{"formula": "S-covered Au(100) at a coverage of 17.8 S atoms/nm², starting from the clean surface", "case": "in-plane supercell area: 1.34 nm2", "xc": "r²SCAN+rVV10", "remark": "a rebuilt layer, which a real surface needn't reach; from a provisional projection", "⟨ICOHP⟩ of S–Au bonds, added S bound to 3 Au [eV]": -2.98, "avg. S-Au bond order from ICOBI, added S on 3 Au": 0.47}